Simulation summary

monoclinic hafnium(IV) oxide, carbon–calcium complex (C_O–Ca_Hf) by HSE06 (remark: the host may rearrange around C_O–Ca_Hf(+4); the host may rearrange around C_O(+6); C_O(+6) may not be converged) -> pairing energy for C_O⁺⁶ + Ca_Hf⁻² -> (C_O-Ca_Hf)⁺⁴ (positive means attraction) 3.41 eV